First-principles data

## Sr2Cu2ZrSe5 (C2/m)
DFT (r2SCAN) results
remark: may be too low, without LO-TO splitting
maximum phonon frequency: 228 cm-1

## Ca2BiO2(AsO4) (Cmc21, No. 36)
DFT (r2SCAN) results
maximum phonon frequency: 854 cm-1
zone-center wavenumber ν_LO of the highest longitudinal mode: 854 cm-1
phonon band center: 337 cm-1
Debye temp. (from avg. phonon frequency): 646 K
largest phonon band gap: 194 cm-1
zero-point vibrational energy: 62.7 meV per atom

## MoAl12 (Im-3, No. 204)
DFT (r2SCAN) results
maximum phonon frequency: 380 cm-1
phonon band center: 237 cm-1
Debye temp. (from avg. phonon frequency): 455 K
largest phonon band gap: 0 cm-1
zero-point vibrational energy: 44.1 meV per atom
c_v at 298 K: 0.689 J/(g K)

## NdPd3S4 (Pm-3n)
DFT (r2SCAN) results
maximum phonon frequency: 353 cm-1
phonon band center: 196 cm-1
Debye temp. (from avg. phonon frequency): 376 K
largest phonon band gap: 7 cm-1
zero-point vibrational energy: 36.4 meV per atom
c_v at 298 K: 0.308 J/(g K)

## PrMgPt (P-62m)
DFT (r2SCAN) results
maximum phonon frequency: 277 cm-1
phonon band center: 129 cm-1
Debye temp. (from avg. phonon frequency): 248 K
largest phonon band gap: 78 cm-1
zero-point vibrational energy: 24.1 meV per atom
c_v at 298 K: 0.199 J/(g K)

## Ca2SF2 (P-3m1, No. 164)
DFT (r2SCAN) results
maximum phonon frequency: 439 cm-1
zone-center wavenumber ν_LO of the highest longitudinal mode: 439 cm-1
phonon band center: 229 cm-1
Debye temp. (from avg. phonon frequency): 440 K
largest phonon band gap: 0 cm-1
zero-point vibrational energy: 42.6 meV per atom

## zinc rhodate (ZnRh2O4) (Fd-3m, No. 227)
DFT (r2SCAN) results
maximum phonon frequency: 628 cm-1
zone-center wavenumber ν_LO of the highest longitudinal mode: 626 cm-1
phonon band center: 385 cm-1
Debye temp. (from avg. phonon frequency): 739 K
largest phonon band gap: 55 cm-1
zero-point vibrational energy: 71.6 meV per atom

## alpha-AgSbS2 (C2/c)
DFT (r2SCAN) results
maximum phonon frequency: 336 cm-1
zone-center wavenumber ν_LO of the highest longitudinal mode: 336 cm-1
phonon band center: 159 cm-1
Debye temp. (from avg. phonon frequency): 304 K
largest phonon band gap: 42 cm-1
zero-point vibrational energy: 29.5 meV per atom

## dipotassium manganate (K2MnO4) (Pnma, No. 62)
r²SCAN+U results
remark: may be too low, without LO-TO splitting
maximum phonon frequency: 951 cm-1

## AgCdGaTe3 (Cm, No. 8)
r²SCAN+rVV10 results
remark: may be too low, without LO-TO splitting
maximum phonon frequency: 231 cm-1

## NaCaIrH6 (F-43m)
DFT (r2SCAN) results
maximum phonon frequency: 2093 cm-1
phonon band center: 819 cm-1
Debye temp. (from avg. phonon frequency): 1571 K
largest phonon band gap: 783 cm-1
zero-point vibrational energy: 152.3 meV per atom
c_v at 298 K: 0.417 J/(g K)

## Zr3AlC2 MAX phase (P63/mmc, No. 194)
DFT (r2SCAN) results
maximum phonon frequency: 627 cm-1
phonon band center: 314 cm-1
Debye temp. (from avg. phonon frequency): 602 K
largest phonon band gap: 146 cm-1
zero-point vibrational energy: 58.3 meV per atom
c_v at 298 K: 0.372 J/(g K)